Computed values

* orthorhombic HgZnAs4 (F222): HSE06 calculated min. direct gap 0.89 eV